Calculations on YAuCuIn (F-43m) with r²SCAN+SOC (remark: doubtful: it includes the strain energy of another functional's geometry) yield a ΔH_f of -0.57 eV per atom.
With HSE06, we obtain for fluorine-site chlorine (site 1 of 3) in monoclinic Na3ScF6 (P2_1/c, no. 14) (on 1 of 24 sublattice sites) an energy of substitution of 2.64 eV.
Calculations on a neutral aluminum monovacancy in trigonal Zr8Al2C3N3 (P-3m1, no. 164) (relative to the pure elements, supercell of 48 atoms) with HSE06 (remark: doubtful: it includes the strain energy of another functional's geometry) yield an energy of formation of 3.21 eV.
Calculations on platinum-site yttrium in fluorite-type PtSn2 (Fm-3m, no. 225) (on 1 of 8 sublattice sites) with HSE06 yield a density of states N(E) averaged over approximately E_F ± 0.4 eV of 0.325 states/eV per atom.
With HSE06, we obtain for the (010) surface of triclinic CsLiCdO2 (P-1, no. 2) (d_slab = 22.5 Å) an average distance from each atom to its closest neighbor of 2.242 Å, a film thickness (nucleus to nucleus) of 21.16 Å and a minimum interatomic distance of 1.913 Å.
With rVV10, we obtain for sulfur-site phosphorus (site 3 of 3) in triclinic W3MoS3Te5 (P1, no. 1) (on 1 of 6 sublattice sites) an energy of substitution of 1.25 eV.
Calculations on cubic CaPdBi (F-43m, no. 216) with PET-OMat-S (machine-learned potential) yield a v_L (polycrystal) of 3.315 km/s, a transverse elastic wave velocity in the polycrystal of 1.643 km/s and a θ_D from elastic constants of 184.3 K.
With r2SCAN, we obtain for the (010) surface of monoclinic CoAu5In4 (Cm, no. 8) (d_slab = 8.8 Å) a total magnetic moment per atom of 0.19 μ_B/atom.